Computed values

gas-phase reaction PF5 → PF4 + F by r²SCAN-D4//PBE0-D3(BJ) → bond dissociation energy at 298 K (as an enthalpy) 526.9 kJ/mol
amorphous oxide of In and Zn in the atomic ratio 1:1, In atom (bonded to 6 O; 3.40 Å from the defect) at an O vacancy (charge 0; the missing O was bonded to 1 In and 3 Zn; nearest metals In at 1.5 Å, Zn at 1.7 Å, Zn at 2.4 Å, Zn at 2.4 Å and In at 3.4 Å) by r2SCAN (remark: such values missed their lab check, which had only other elements; a learned potential made the glass) → C_Q(¹¹⁵In) 244 MHz, ηQ 0.34
Mo(110) with one threefold-site O atom per two top-layer Mo atoms (2×1 periodicity), S atom (bonded to H and C, and to Mo of the surface) of intact adsorbed BuSH, adsorbed at a surface density of 0.89 × 10¹⁴ per cm² by r²SCAN on r²SCAN+rVV10 geometries (remark: at best metastable, as a reacted form is lower) → ground-state Bader charge of S -0.06 e, net Bader charge of the core-ionized sulfur atom, core-hole charge included -0.15 e, Bader electron gain ΔN of the adsorbate in response to core ionization (overestimates the transferred charge) 0.54
Zr2Al in I4/mcm, tetragonal by TASK (remark: not checked against measurements) → ballistic conductance per unit area across the (001) plane 0.600 ×10¹⁵ S/m², ballistic conductance per unit area across the (100) plane 0.463 ×10¹⁵ S/m², ballistic conductance per unit area across the (110) plane 0.463 ×10¹⁵ S/m², ballistic conductance per unit area across the (101) plane 0.613 ×10¹⁵ S/m², ballistic conductance per unit area across the (111) plane 0.581 ×10¹⁵ S/m², orientation-averaged ballistic conductance per unit area 0.546 ×10¹⁵ S/m²
a-Al2O3 on a-In3GaZn2O8, mean line of the regular Al atoms inside the amorphous Al2O3 in a stack by r²SCAN ΔSCF on HSE06 geometries (remark: one small model of the interface) → Al 2p peak position (binding energy, amorphous In3GaZn2O8 VBM at zero, calibrated to one experimental peak) 73.00 eV
Ir/GaN(10-10) (single adatom, bare surface) by r²SCAN+rVV10 (remark: this method missed its lab check on barriers; assumes that the spin changes freely along the path) → lowest hopping diffusion barrier 0.876 eV, hopping diffusion barrier along the second easiest direction 1.504 eV
amorphous Si3N4, surface groups: 4.3 NH2/nm² + 4.3 NH/nm², reaction [C4H7O2]* + Mo(CO)6 → [C4H7O2]Mo(CO)5* + CO at a full inhibitor layer of butanoic acid (bound by nPrCOOH + NH2* → C4H7O2* + NH3; 4.3 per nm²), 1.16 nm² supercell by r²SCAN+rVV10 (remark: one patch of a glass that a learned potential made; the slab has a lower form) → transition-state Bader charge of the reacting O atom -1.25 e, transition-state Bader charge of the reacting Mo atom 1.46 e, transition-state Bader charge of the reacting C atom 1.15 e
gas-phase dissociative electron attachment e⁻ + EtSH → CH2SH⁻ + CH3, parent molecule: ethanethiol by ωB97M-V//ωB97X-D3(BJ) (remark: not checked against measurements) → thermochemical threshold at 0 K 3.00 eV